a single W adatom on Cu(100) with Al in a quarter of its top layer; r²SCAN+rVV10 (remark: this method missed its lab check on metal adatoms; the adatom is metastable, as it's lower once it enters or rearranges the surface; functionals disagree on its spin; the added element's arrangement is assumed); adatom adsorption energy, E_ads = E(slab+atom) − E(slab) − E(atom): -3.549 eV
hydroxylated monoclinic ZrO2(-111), with 4.5 bridging OH per nm², surface O atom (bonded to H and Zr; accepting an H bond from O; 0.4 Å above the adsorbate-free surface's top heavy atom) beside intact adsorbed acetic acid, coverage 0.75 per nm²; r²SCAN+rVV10 (remark: at best metastable, as a reacted form is lower; a bond of the surface opens); oxygen–hydrogen bond length: 0.96 Å; oxygen–zirconium bond length: 2.14 Å; d(H···A) of the H-bond accepted from O: 1.35 Å
InGaZnO4 in the amorphous state, Zn atom (neighbours O at 1.96, 2.08 and 2.12 Å; H at 1.62 Å; nearest metal Zn at 2.88 Å; 1.62 Å from the defect) at an O vacancy holding one H (charge -1; as H on metal; the missing O was bonded to 1 In, 1 Ga and 1 Zn; nearest metals Ga at 1.4 Å, In at 1.7 Å, Zn at 2.2 Å, Zn at 3.3 Å and In at 3.5 Å); LAK ΔSCF on r²SCAN geometries (remark: not checked against measurements; a learned potential made the glass; metals trap two of the electrons, and in HSE06 such forms are almost never as stable as charge +1; without the cell's charged background, about 0.2 eV higher per unit of positive charge); ΔE_B(Zn 2p) with respect to the pristine-film Zn average: 0.03 eV
HfO2(001) (monoclinic phase, bare surface), etch step *HfBr2 + HBr(g) → *HfBr2-Br + H (on 1 O) (HBr splitting its H-Br bond; once the site has reacted with 2 HBr), 1.06 nm² cell; RPBE//r²SCAN+rVV10 (remark: not checked against measurements; other bonds change too; the product isn't quite the equation's; the surface is metastable, as it has a lower form); reverse barrier: 0.93 eV
a (100) superlattice of rutile TiO2 and ZrO2, 3 and 1 cation planes in turn, stress-free, space group P2, the ideal rutile cell's axes; DFT (PBEsol) (remark: the same calculation in r2SCAN+rVV10 missed its lab check; the cell is polar, so this may be a frozen ferroelectric's response; undoped rutile TiO2 comes out much too soft); soft-mode frequency ω_s in the a direction: 156 cm-1; frequency of the soft mode polarized along b: 156 cm-1; soft phonon frequency for polarization along c: 222 cm-1; soft-mode share of the a-axis lattice permittivity: 0.27; proportion of the ionic dielectric response along b arising from the soft phonon: 0.36; soft-mode fraction of the ionic dielectric tensor component ε_ion,cc: 0.60
tetragonal TaMo2B2 (P4/mbm), r2SCAN structure; r²SCAN + spin-orbit coupling + Boltzmann transport with a constant mean free path (remark: the same calculation in r2SCAN missed its lab check); 295 K ordinary Hall coeff. (low field, B along a, − for electrons, + for holes): -2.51 ×10⁻¹⁰ m³/C; ordinary Hall coefficient R_0 in the low-field limit (T = 295 K, H ∥ c, negative for electrons): -1.81 ×10⁻¹⁰ m³/C; orientation-averaged normal Hall coefficient at 295 K (low field, negative for n-type conduction): -2.28 ×10⁻¹⁰ m³/C
single S_Al defect in the first atomic layer of Al3Sc(111) (Al/Sc termination); RPBE on rescaled rev-vdW-DF2 geometries (remark: the same calculation in rev-vdW-DF2 missed its lab check on pure metals; metastable, as the impurity lies lower away from the site); formation energy of substitutional S on the Al site relative to H2S(g) − H2(g) and Al(s): -0.61 eV; ΔE_seg (this site minus the equivalent site at 4.9 Å depth): -1.26 eV
α-cristobalite SiO2(101) with 4.9 single silanols per nm², O atom (in a molecule with no bond to the surface; bonded to H and C; accepting an H bond from O, donating an H bond to O) of intact adsorbed hexafluoroacetylacetone (enol), coverage 0.61 per nm²; r²SCAN+rVV10; oxygen–hydrogen bond length: 1.01 Å; oxygen–carbon bond length: 1.31 Å; d(H···A) of the H-bond accepted from O: 2.09 Å; hydrogen-bond distance from the donated H to the O acceptor: 1.64 Å; z coordinate relative to the highest non-hydrogen atom of the slab without adsorbate: 1.0 Å
an O vacancy near the interface of amorphous Al2O3 on amorphous SiO2, 1.7 Å into the amorphous SiO2 from interface 1, at a site bonded to 2 Si; HSE06 hybrid DFT (remark: one site in one model; a metastable level; not converged with the cell's size; this method missed its lab check; includes rebonding); vertical defect level above the valence band edge of amorphous Al2O3, charge state +1 to +2: 0.66 eV; reorganisation energy released in charge state +2 after vertical charge transition from +1: 2.43 eV; 1D configuration coordinate offset ΔQ, charge states +2/+1: 9.5 amu^½ Å
amorphous multicomponent oxide with In, Ga and Zn cations in a mole ratio of 10:1:1, Zn atom (neighbours O at 1.91, 1.93, 1.98 and 2.03 Å; nearest metal In at 3.05 Å; 2.22 Å from the defect) at interstitial H (charge +1; as a hydroxyl; nearest metals Zn at 2.2 Å, In at 2.6 Å, In at 2.7 Å, In at 2.8 Å and In at 2.9 Å); LAK on r²SCAN geometries (remark: such values missed their lab check; a learned potential made the glass; the sign means little, as η is near 1); electric quadrupole interaction constant C_Q(⁶⁷Zn): -25.3 MHz; EFG asymmetry parameter η: 0.95
cubic WN (Pm-3m), Si_N defect, rich limits set by the pure elements or spontaneous vacancies, ignoring other compounds; optB86b-vdW on r²SCAN geometries (remark: not checked against measurements); Si impurity formation energy in the W-rich limit, referenced to bulk Si: 1.72 eV; Si impurity formation energy in the N-rich limit, referenced to bulk Si: 2.80 eV
loss of one H atom from adsorbed CH3CCH2N(CH3)CH3 to the Al/Ni-terminated NiAl(110) surface, leaving CH3CCHN(CH3)CH3* and H*; harmonic transition-state theory on RPBE//rev-vdW-DF2; base-10 logarithm of the forward reaction rate constant in s⁻¹ at 200 °C: 7.1; base-10 logarithm of the forward reaction rate constant in s⁻¹ at 300 °C: 8.2; base-10 logarithm of the forward reaction rate constant in s⁻¹ at 400 °C: 9.0; log10 of the reverse rate constant in s⁻¹ at 300 °C, per site at unit coverages: 6.6
gaseous NiOI, name: iodooxonickel; ωB97M-V//ωB97X-D3(BJ); weight of Ni-centered 3d orbitals in the relaxed anion's excess-electron orbital: 70 %; weight of Ni-centered 4s orbitals in the relaxed anion's excess-electron orbital: 19 %; weight of O-centered 2p orbitals in the relaxed anion's excess-electron orbital: 10 %; r.m.s. radius of the attached electron's orbital in the geometry-optimised anion: 1.1 Å
clean Mo(110), C atom (bonded to 3 H and C; one of 2 alike) of intact adsorbed iPrOH, coverage 0.89 per nm²; r²SCAN+rVV10; carbon–hydrogen bond length: 1.09 Å; carbon–carbon bond length: 1.51 Å; z coordinate relative to the highest non-hydrogen atom of the slab without adsorbate: 3.9 Å
the Σ51 (551)[1-10] symmetric tilt grain boundary in CsCl-type RuAl; RPBE (remark: not checked against measurements; the work of separation may be too high; may not be converged; may depend on the cell's size); work of separation: 3.04 J m⁻²
CH3Cl surface species on an Al3Ti(110) slab with aluminum termination; detailed balance with unit sticking on optB88-vdW//rev-vdW-DF2 (remark: the same calculation in rev-vdW-DF2 missed its lab check on binding energies); log10 of the thermal desorption rate constant k_des in s⁻¹ at 200 °C: 11.2; log10 of the thermal desorption rate constant k_des in s⁻¹ at 300 °C: 11.7; log10 of the thermal desorption rate constant k_des in s⁻¹ at 400 °C: 12.0